Calculated properties

We ran r²SCAN+rVV10 on Br2 Ca2 Te1 (space group C2/m) and found that its lattice constant a is 7.553 Å, its lattice constant b is 4.363 Å, its lattice constant c is 10.12 Å, its density is 3.778 g/cm³, its mean distance to the nearest neighbour is 2.964 Å and its mean distance from Ca to its 6 nearest neighbours is 3.034 Å.
We ran r2SCAN on Co1 Hf2 V3 (space group R-3m) (+2% [11-20] uniaxial strain) and found that its lattice constant a is 5.105 Å, its lattice constant c is 12.25 Å, its density is 10.13 g/cm³, its mean distance to the nearest neighbour is 2.658 Å, its shortest distance from V to its first shell of neighbours is 2.517 Å and its longest distance from V to its first shell of neighbours is 2.599 Å.
When Al2PSb (space group R3m) (+1.5% uniaxial strain along [0001]) is calculated with HSE06, the lattice constant a is 4.097 Å, the lattice constant c is 41.09 Å, the density is 3.447 g/cm³, the mean distance to the nearest neighbour is 2.477 Å, the shortest distance from Al to its first shell of neighbours is 2.390 Å and the longest distance from Al to its first shell of neighbours is 2.681 Å.
We ran PBEsol on B2 N1 P1 (space group Pmn21) and found that its lattice constant a is 2.864 Å, its lattice constant b is 5.063 Å, its lattice constant c is 4.717 Å, its density is 3.233 g/cm³, its mean distance to the nearest neighbour is 1.673 Å and its shortest distance from P to its first shell of neighbours is 1.868 Å.
When AlSeF (space group C2/m) is calculated with r²SCAN+D3(BJ) (remark: doubtful), the lattice constant a is 12.76 Å.
We ran HSE06 on Bi1 S3 Sc1 (space group R3c) (-0.8% [1-100] uniaxial strain) and found that its lattice constant a is 6.792 Å, its lattice constant c is 17.85 Å, its density is 4.864 g/cm³, its mean distance to the nearest neighbour is 2.588 Å, its shortest distance from Sc to its first shell of neighbours is 2.548 Å and its longest distance from Sc to its first shell of neighbours is 2.630 Å.
When Ag2Rh5 (space group I4/mmm) (+2% uniaxial strain along [001]) is calculated with r2SCAN, the lattice constant a is 2.705 Å, the lattice constant c is 28.33 Å, the density is 11.70 g/cm³, the mean distance to the nearest neighbour is 2.672 Å, the shortest distance from Ag to its first shell of neighbours is 2.705 Å and the longest distance from Ag to its first shell of neighbours is 2.984 Å.
When MgY2Sc (space group P4/mmm) is calculated with r2SCAN, the lattice constant a is 3.691 Å, the lattice constant c is 8.385 Å, the density is 3.592 g/cm³ and the mean distance to the nearest neighbour is 3.344 Å.